First-principles data

## Ta2WMo2 (space group C2/m), (100) surface, 19.6 Å film
PBE results
computed E_g: 0.00 eV

## rhombohedral ordered Mg0.4Zn0.6S0.6Se0.4(11-20) (space group R3m, rhombohedral), 7.9 Å thin film
PW91 results
CBM depth below vacuum: 3.16 eV

## SnSiO4 (space group P21), Ga substituting for Sn, 1 in 4
r2SCAN results
lattice parameter a: 5.247 Å
unit-cell edge length b: 4.590 Å
lattice constant c: 7.475 Å
average distance from the dopant site to its 5 nearest neighbors: 2.086 Å
change in cell volume per atom: 3.005 %

## hexagonal AgAl (space group P-6m2, hexagonal)
PBE results
density of electronic states g(E) within roughly 0.2 eV on either side of the Fermi level: 0.242 states/eV per atom
Fermi-surface average of v_F: 9.943 10⁵ m/s

## Sc2InAl2N5 (space group C2/m), (110) surface, 5.9 Å film
PBE results
VBM depth below vacuum: 3.57 eV

## trigonal ordered Ba0.5Sr0.5PtAs (space group P-3m1, trigonal), K dopant on a Ba site (KBa), 1/4 substitution
PET-OMat-S (machine-learned potential) results
substitutional energy: 1.69 eV

## ZrTiGe2Si2 (space group C2)
PBE results
cell volume per atom: 16.5 Å^3/atom

## tetragonal ordered Al0.5Ga0.5N (space group P-4m2, tetragonal)
PET-OMat-S (machine-learned potential) results
formation energy from the elements: -0.98 eV/atom

## tetragonal ordered Mo0.75W0.25Se3 (space group P4, tetragonal)
PBE+D3(BJ) results
formation energy from the elements: -0.10 eV/atom

## monoclinic ordered Mg0.5Zn0.5O(010) (space group C2/m, monoclinic), 4.5 Å thin film
PBEsol results
VBM depth below vacuum: 4.46 eV

## trigonal S4SnZr (space group P3m1, trigonal), Al dopant on a Sn site (AlSn), 1/4 substitution
r²SCAN+D3(BJ) results
substitutional energy: -0.34 eV

## orthorhombic ordered Zr0.5Ti0.5Si (space group Pmn21, orthorhombic)
PBE results
formation energy from the elements: -0.84 eV/atom

## monoclinic Ge5Si7 (space group Cm, monoclinic), neutral Si vacancy (VSi) (site 6 of 7), Si-rich environment, 36 atoms per supercell
PET-OMat-S (machine-learned potential) results
energy of formation: 2.79 eV

## tetragonal MoSi2(001), 15.6 Å thin film
PBE results
remark: doubtful: it includes the strain energy of another functional's geometry
surface energy: 2.34 J m⁻²

## rhombohedral As2Cu4Sr (space group R-3m, rhombohedral), neutral Sr vacancy (VSr), 28-atom supercell, referenced to the pure elements
PBE+D3(BJ) results
remark: doubtful: it includes the strain energy of another functional's geometry
energy of formation: 3.32 eV

## orthorhombic GeNi(001), 5.7 Å thin film
PBE results
electron work function: 4.29 eV

## triclinic GeO7ScSiY (space group P1, triclinic)
SevenNet-0+D3(BJ) (machine-learned potential) results
formation energy from the elements: -2.99 eV/atom

## tetragonal ordered Hf0.5Zr0.5GeO4 (space group I-4, tetragonal)
MACE-MPA-0 (machine-learned potential) results
elastic stiffness constant C44: 72.73 GPa
Voigt-Reuss-Hill Poisson ratio ν_VRH: 0.312
longitudinal wave speed c_L in a polycrystal: 6.869 km/s
transverse sound velocity v_t of the polycrystalline aggregate: 3.591 km/s
Debye temperature (elastic): 542.6 K

## testibiopalladite (PdSbTe), Pt dopant on a Pd site (PtPd), 1/8 substitution
r2SCAN results
density of electronic states g(E) within roughly 0.4 eV on either side of the Fermi level: 0.426 states/eV per atom

## monoclinic NbS4W (space group Cm, monoclinic), 2D sheet, 3-layer slab
PBE+D3(BJ) results
electron work function: 5.91 eV

## rhombohedral ordered Cs0.5Rb0.5F (space group R-3m, rhombohedral)
PBE results
lattice parameter a: 4.189 Å
lattice constant c: 20.59 Å
D_calc: 4.082 g/cm³
mean nearest-neighbor separation: 2.937 Å
shortest interatomic distance: 2.908 Å

## tetragonal AlPt(110) (space group P4/mmm, tetragonal), 11.4 Å thin film
PBEsol results
remark: doubtful: it includes the strain energy of another functional's geometry
surface energy: 1.11 J m⁻²

## trigonal PbSSeZn(11-20) (space group P3m1, trigonal), 5.9 Å thin film
HSE06 results
remark: doubtful: the cells may differ in a second way, such as a distortion that only some of them made, so their differences needn't come from the stated change
CBM depth below vacuum: 3.29 eV

## GeSc2S4 (space group I-4m2), (100) surface, 7.8 Å film
r2SCAN results
CBM depth below vacuum: 3.91 eV